With HSE06 hybrid DFT, we obtain for NaAg₂Mg₂Ga₃S₈ (Pc) an energy of formation of -0.98 eV per atom.
Calculations on CuGeO₃ (C2/m) with r2SCAN+U+rVV10 yield a shear modulus of 41 GPa and a Young's modulus of 105 GPa.
With HSE06 hybrid DFT, we obtain for ZrSn₂ (Fddd) a net moment of 0.00 μB per atom.
With DFT (PBEsol), we obtain for Ti₅W₄Al₂B₄C₅ (P6₃/mmc) a density of 8.79 g/cm³, an energy above competing phases of 12 meV/atom and a states at Fermi level of 0.35 per eV per atom.